DFT results

The F_{O}-Al_{Sc} complex in cubic O3Sc2 (space group Ia-3) (charge 0, C1 symmetry, atom: the defect's F, with 1 Al, 3 Sc and 2 O as neighbours) was studied in DFT-r2SCAN, where its on-site force constant (stiffest axis, with all other atoms held) equals 10.6 eV/Å², its on-site force constant (middle axis, with all other atoms held) equals 5.98 eV/Å² and its on-site force constant (softest axis, with all other atoms held) equals 4.21 eV/Å². Within DFT-r2SCAN, the Zn_{Ga}-F_{N} complex in GaN (charge +1, Cs symmetry, atom: the defect's F, with 3 Ga and 1 Zn as neighbours) is found to have an on-site force constant (stiffest axis, with all other atoms held) of 5.17 eV/Å², an on-site force constant (middle axis, with all other atoms held) of 4.51 eV/Å² and an on-site force constant (softest axis, with all other atoms held) of 3.74 eV/Å².